CoCrCl6, two-dimensional (2D) nanosheet, uniaxially strained by +1% along a shortest lattice vector
functional: DFT (PBEsol)
IP: 6.43 eV

CdSn3O4 [P4mm, #99]
functional: PBE+D3(BJ)
unit-cell parameter a: 5.419 angstrom
unit-cell parameter c: 4.597 angstrom
theoretical density: 6.551 g/cc
mean nearest-neighbour distance: 2.212 angstrom

Ge5Si [Imm2, #44], biaxial ε∥ = +1.5%, (001) plane
functional: mBJ
harmonic average of the effective mass of holes over crystal directions: 0.123 m_e

ordered Ga0.6Al0.4As0.2Sb0.8 [Cm, #8], biaxial ε∥ = -1%, (001) plane
functional: MACE-MPA-0+D3(BJ) (machine-learned potential)
strain energy Es: 1.498 meV atom⁻¹
direction-averaged in-plane stress σip (positive for tension): -0.884 GPa

NaBa4Sb3O [I4/mcm, #140]
functional: MACE-MPA-0+D3(BJ) (machine-learned potential)
average volume per atom: 33.4 Å^3/atom

Li2TaSbO6 [R-3]
functional: DFT (PBE)
effective mass of electrons: 0.63 m_e

TiCl4 [P2/c, #13]
functional: r2SCAN meta-GGA
computed Eg (direct): 2.769 eV

BaLuO2I [Cmcm, #63]
functional: SevenNet-0 (machine-learned potential)
lowest ω_opt(Γ) (< 0 if imaginary): 31.47 1/cm

anatase TiO2 [I41/amd, #141]
functional: DFT (PBEsol)
computed electronic band gap: 2.10 eV
experiment: band gap = 3.2 eV (anatase, bulk value)

In4NPAs2 [P1, #1], ordered, space group P1, 58% unlike pairs
functional: PET-OMat-S (machine-learned potential)
incompressibility: 59 GPa

wurtzite MgTe, biaxial ε∥ = +1%, (0001) plane
functional: revPBE
harmonic average of the effective mass of holes over crystal directions: 0.418 m_e
strain energy Es: 1.224 meV atom⁻¹
direction-averaged in-plane stress σip (positive for tension): 0.541 GPa

LuAlO3 [R-3c, #167]
functional: DFT (PBE)
formation energy per atom: -3.20 eV atom⁻¹

ordered Ge0.75Si0.25 [P-3m1, #164], under uniaxial strain of -0.8% in the [0001] direction
functional: GFN1-xTB (tight binding)
remark: without LO-TO splitting
maximum zone-center phonon frequency (no LO-TO splitting): 324 1/cm

NbTaS2Se2 [P3m1], -3% biaxial strain in the (0001) plane
functional: PBE+D3(BJ)
unit-cell parameter a: 3.262 angstrom
unit-cell parameter c: 12.38 angstrom
theoretical density: 7.217 g/cc
mean nearest-neighbour distance: 2.486 angstrom
shortest S–neighbor distance in the first coordination shell: 2.436 angstrom
largest S–ligand distance in the first coordination shell: 2.442 angstrom

alpha-Li3AlH6, under uniaxial strain of +1% in the [0001] direction
functional: MS2
effective mass of electrons: 0.67 m_e

Si3C2 [Cm, #8], under uniaxial strain of -1.6% in the [010] direction
functional: DFT (PBE)
unit-cell parameter a: 18.15 angstrom
unit-cell parameter b: 2.873 angstrom
unit-cell parameter c: 4.704 angstrom
theoretical density: 3.032 g/cc
mean nearest-neighbour distance: 1.853 angstrom
shortest Si–neighbor distance in the first coordination shell: 1.840 angstrom

A15 V3Ga
functional: SCAN
magnetic moment: 0.44 μ_B/atom

Co3Cu3Sn2 [R3m, #160]
functional: DFT-LDA
average volume per atom: 13.9 Å^3/atom

GaAl2As3 [P3m1, #156], biaxial ε∥ = +0.5%, (0001) plane
functional: GW (G0W0 from PBE)
computed Eg (direct): 1.784 eV

ordered AlP0.5As0.5 [R3m, #160], at 0.5 GPa
functional: DFT (PBE)
lowest ω_opt(Γ) (< 0 if imaginary): 89.30 1/cm
relative permittivity εr (electronic contribution, averaged over directions): 8.762

LuSc2N3 [Immm], +2.4% uniaxial strain along [001], other dimensions held
functional: r2SCAN meta-GGA
remark: without LO-TO splitting
maximum zone-center phonon frequency (no LO-TO splitting): 543 1/cm

TaN [P63/mmc]
functional: DFT (PBE)
mean density of states in a window of roughly ±0.2 eV centred on EF: 0.171 states/eV per atom
Fermi-surface average of vF: 4.097 10⁵ m/s

VNbMo2 [P2/m, #10]
functional: TPSS
mean density of states in a window of roughly ±0.2 eV centred on EF: 0.714 states/eV per atom
Fermi-surface average of vF: 5.336 10⁵ m/s

FeTaO4 [Cmm2, #35]
functional: r2SCAN meta-GGA
remark: not the ground state
formation energy per atom: -2.49 eV atom⁻¹

NiAs-type MoN [P63/mmc, #194], at 2.5 GPa
functional: DFT (PBE)
lowest ω_opt(Γ) (< 0 if imaginary): 151.5 1/cm

MgCu2 [Fd-3m]
functional: r2SCAN meta-GGA
remark: without LO-TO splitting
maximum zone-center phonon frequency (no LO-TO splitting): 310 1/cm

InPO4 [I41/amd, #141]
functional: MACE-MPA-0+D3(BJ) (machine-learned potential)
formation energy per atom: -2.21 eV atom⁻¹

B2NP [R3m], +2.4% uniaxial strain along [0001]
functional: rev-vdW-DF2
strain energy Es: 8.786 meV atom⁻¹
uniaxial stress σ (positive in tension): 12.97 GPa

AgP2 [P21/c, #14]
functional: PBEsol+D3
remark: doubtful
effective mass of electrons: 0.36 m_e

CuGaSe2 [P63/mmc], +1.5% biaxial strain in the (0001) plane
functional: MACE-MPA-0 (machine-learned potential)
strain energy Es: 2.748 meV atom⁻¹
direction-averaged in-plane stress σip (positive for tension): 1.215 GPa

1T-PtSe2
functional: DFT-LDA
lowest ω_opt(Γ) (< 0 if imaginary): 164.8 1/cm

Ga3AsSb2 [P3m1, #156]
functional: DFT (PBEsol)
mean nearest-neighbour distance: 2.547 angstrom
unit-cell parameter a: 4.223 angstrom
unit-cell parameter c: 10.34 angstrom
mean bond length between the Ga site and its 4 nearest neighbours: 2.587 angstrom